First-principles data

Q: What does r²SCAN+rVV10 give for RbNaSc2Cl8 (R-3)?
A: The E(VB) − E(VB−1) is 0.00 eV.

Task: estimate the r2SCAN result for NaAlW2O8 (sodium aluminum tungstate) (C2/c).
Answer: E(VB) − E(VB−1) 0.00 eV

Q: What does r²SCAN+rVV10 give for SrSb2S4 (Cc)?
A: The E(VB) − E(VB−1) is 0.09 eV.

Task: estimate the r2SCAN result for Rb2SF6 (Fm-3m).
Answer: E(VB) − E(VB−1) 2.77 eV

Q: What does r²SCAN+rVV10 give for C15H17FN2O5 (P21)?
A: The E(VB) − E(VB−1) is 0.04 eV.

Q: What does r²SCAN+rVV10 give for C24H30N2O6 (P1)?
A: The E(VB) − E(VB−1) is 0.20 eV.

Task: estimate the r²SCAN+rVV10 result for C9H12O3 (P-1).
Answer: E(VB) − E(VB−1) 0.11 eV

Q: What does r2SCAN give for Th2N2S (P-3m1)?
A: The E(VB) − E(VB−1) is 0.83 eV.

Task: estimate the r²SCAN+rVV10 result for CdB12H12 (Cc).
Answer: E(VB) − E(VB−1) 0.09 eV

Task: estimate the r2SCAN result for YMg3P3 (P63/mmc).
Answer: E(VB) − E(VB−1) 0.00 eV

Task: estimate the r2SCAN result for Ba2BiPaO6 (Fm-3m).
Answer: E(VB) − E(VB−1) 1.61 eV

Q: What does r2SCAN give for LiErS2 (R-3m)?
A: The E(VB) − E(VB−1) is 0.04 eV.

Q: What does r2SCAN give for RaSr5O6 (C2/m)?
A: The E(VB) − E(VB−1) is 0.03 eV.

Task: estimate the r²SCAN+rVV10 result for Cs2TlPaS4 (P2/m).
Answer: E(VB) − E(VB−1) 0.76 eV

Task: estimate the r2SCAN result for Ba2HfP2N6 (R-3m).
Answer: E(VB) − E(VB−1) 0.35 eV

Task: estimate the r²SCAN+rVV10 result for Ba2CaSb2 (P21/c).
Answer: E(VB) − E(VB−1) 0.00 eV

Task: estimate the r²SCAN+rVV10 result for Ra2CdO2Cl2 (C2/m).
Answer: E(VB) − E(VB−1) 0.01 eV

Q: What does r2SCAN give for Sr5(BO3)3Br (C2221)?
A: The E(VB) − E(VB−1) is 0.03 eV.

Task: estimate the r²SCAN+rVV10 result for Ag3SbF8 (C222).
Answer: E(VB) − E(VB−1) 0.21 eV

Q: What does r2SCAN give for WTe3O12 (P2)?
A: The E(VB) − E(VB−1) is 0.02 eV.

Task: estimate the r2SCAN result for Cs2SrP4O12 (I-4).
Answer: E(VB) − E(VB−1) 0.00 eV

Task: estimate the r2SCAN result for NaBeVO4 (I-4).
Answer: E(VB) − E(VB−1) 0.00 eV

Q: What does r2SCAN give for Ba2Pb(AsO4)2 (R-3m)?
A: The E(VB) − E(VB−1) is 0.32 eV.

Q: What does r²SCAN+rVV10 give for LiYCdCl6 (P-31c)?
A: The E(VB) − E(VB−1) is 0.00 eV.

Q: What does r2SCAN give for LiCoPtS4 (Imma)?
A: The E(VB) − E(VB−1) is 0.00 eV.

Q: What does r²SCAN+rVV10 give for NaTlGa2Cl8 (R-3)?
A: The E(VB) − E(VB−1) is 0.00 eV.

Q: What does r²SCAN+rVV10 give for RbPdVS4 (I4/mcm)?
A: The E(VB) − E(VB−1) is 0.30 eV.

Q: What does r²SCAN+rVV10 give for BaO (P63/mmc)?
A: The E(VB) − E(VB−1) is 0.19 eV.

Task: estimate the r²SCAN+rVV10 result for Ba2SnTe2S2 (P21/m).
Answer: E(VB) − E(VB−1) 0.45 eV

Task: estimate the r2SCAN result for Cd2ScPaO6 (R3).
Answer: E(VB) − E(VB−1) 0.08 eV

Q: What does r²SCAN+rVV10 give for C14H20O5 (P21)?
A: The E(VB) − E(VB−1) is 0.00 eV.

Task: estimate the r²SCAN+rVV10 result for Cs2TlIrBr6 (Fm-3m).
Answer: E(VB) − E(VB−1) 0.00 eV